DFT results

CaPtP (I4<sub>1</sub>md) was studied in r2SCAN meta-GGA, where its electrons per atom (filled shells, Pt 5d) equals 9.1, its band centre from the Fermi level (filled shells, Pt 5d) equals -3.68 eV, its electrons per atom (filled shells, P 3p) equals 4.1 and its band centre from the Fermi level (filled shells, P 3p) equals -3.69 eV.